{"formula": "Ga/V co-doped tetragonal HfO2 (P42/nmc) with 9.38% Ga and 9.38% V on the cation sites", "case": "zero stress, one Hf26Ga3V3O64 special quasirandom structure (SQS)", "xc": "HSE06 on r2SCAN+rVV10 geometries", "remark": "not checked against measurements; the tetragonal cell is distorted, and is tetragonal only on average", "E_HOMO − E_HOMO(polar Pca2_1 phase), anion-aligned [eV]": -0.06, "ΔE_CBM vs polar Pca21 phase (anion alignment) [eV]": 0.43}
{"formula": "scandium and chlorine co-doped monoclinic Hf0.5Zr0.5O2 (P21/c) with cation-site and anion-site dopant fractions of 6.25% and 3.12% respectively", "case": "zero stress, one Hf15Zr15Sc2O62Cl2 special quasirandom structure (SQS)", "xc": "HSE06 on r2SCAN+rVV10 geometries", "remark": "not checked against measurements", "E_HOMO − E_HOMO(polar Pca2_1 phase), anion-aligned [eV]": 0.03, "ΔE_CBM vs polar Pca21 phase (anion alignment) [eV]": -0.06}